- Ti2RuAu in P4/mmm, (110) surface, 6.4 Å film: PET-OMat-S (machine-learned potential) surface energy σ 1.64 J m⁻²
- BaHOBr in Pnma, (010) surface plane, 6.5 Å film: hybrid DFT (HSE06) surface energy σ 0.31 J m⁻²
- K₂SCl₄Br₂ in I4/m, (101) surface plane, 11.3 Å film: MS1 (remark: doubtful: it includes the strain energy of another functional's geometry) surface energy σ 0.07 J m⁻²
- ordered Cd₀.₅Hg₀.₅S₀.₂₅Te₀.₇₅ in Cm, (010) surface plane, 4.5 Å film: r2SCAN+D3(BJ) (remark: doubtful: it includes the strain energy of another functional's geometry) surface energy σ 0.27 J m⁻²
- CsRb₂LaF₆ in C2/m, (010) surface plane, 10.5 Å film: hybrid DFT (HSE06) surface energy σ 0.23 J m⁻²
- Sr₂Ca₂Mg in I4/mmm, (110) surface plane, 11.7 Å film: hybrid DFT (HSE06) (remark: doubtful: it includes the strain energy of another functional's geometry) surface energy σ 0.43 J m⁻²
- silver selenate in Fddd, (001) surface plane, 6.3 Å film: r2SCAN+D3(BJ) surface energy σ 0.48 J m⁻²
- BaPd2Ga in Pmmn, (100) surface, 8.7 Å film: DFT-PBEsol surface energy σ 0.95 J m⁻²
- LaHf₂Ir₂ in I4/mmm, (100) surface plane, 4.5 Å film: r2SCAN+SOC surface energy σ 1.64 J m⁻²
- Cs₂CaCdI₆ in P3̄m1, (101̄0) surface plane, 7.1 Å film: DFT (r2SCAN) surface energy σ 0.07 J m⁻²
- Mn₅Ir in P6̄2m, (101̄0) surface plane, 7.6 Å film: hybrid DFT (HSE06) (remark: doubtful: it includes the strain energy of another functional's geometry) surface energy σ 2.96 J m⁻²
- WSi in P4/nmm, (101) surface plane, 11.0 Å film: DFT (LDA) (remark: doubtful: it includes the strain energy of another functional's geometry) surface energy σ 2.96 J m⁻²